When tetragonal ZnIn2GeO6 (I4/m) is calculated with DFT (PBEsol) (remark: doubtful: the gap is so narrow that the bands may be inverted), the harmonic mean of the directional hole effective masses is 0.730 mₑ.
We ran DFT (PBEsol) on orthorhombic PbZnF4 (lead zinc fluoride) (Cmc21) and found that its harmonic mean of the directional hole effective masses is 2.352 mₑ.
When BaHfTi2O7 (Imma) (at 16 GPa) is calculated with r2SCAN+rVV10, the harmonic mean of the directional hole effective masses is 0.748 mₑ.
When SnSiO4 (P21/c) is calculated with DFT (PBEsol), the harmonic mean of the directional hole effective masses is 1.410 mₑ.
We ran PBEsol+U on trigonal Cu4AlGa3O8 (copper aluminum gallium oxide) (P-3m1) (remark: doubtful) and found that its harmonic mean of the directional hole effective masses is 2.829 mₑ.
We ran PW91 on rhombohedral Ga3AlP3As (R3m) ((11-20)-plane biaxial strain: -1.5%) and found that its harmonic mean of the directional hole effective masses is 0.253 mₑ.
We ran r2SCAN meta-GGA on rhombohedral Cd2SnGeO6 (R3) and found that its harmonic mean of the directional hole effective masses is 2.035 mₑ.
When tetragonal Cs2PbSnF6 (cesium lead tin fluoride) (P4/mmm) is calculated with DFT-LDA, the harmonic mean of the directional hole effective masses is 0.276 mₑ.
When cubic Pb2SnTiO6 (lead tin titanium oxide) (Fm-3m) is calculated with DFT (PBEsol), the harmonic mean of the directional hole effective masses is 0.526 mₑ.
When orthorhombic Ba2CdHgS4 (barium cadmium mercury sulfide) (Pmn21) is calculated with DFT (PBEsol), the harmonic mean of the directional hole effective masses is 0.692 mₑ.
When trigonal In4SeS3 (P3m1) is calculated with PBE+D3(BJ), the harmonic mean of the directional hole effective masses is 0.220 mₑ.
When rhombohedral TiSi4C5 (R3m) ((0001)-plane biaxial strain: -2%) is calculated with GFN1-xTB (tight binding), the harmonic mean of the directional hole effective masses is 1.269 mₑ, the E_strained − E_unstrained is 13.01 meV/atom and the direction-averaged in-plane stress σip (positive for tension) is -9.476 GPa.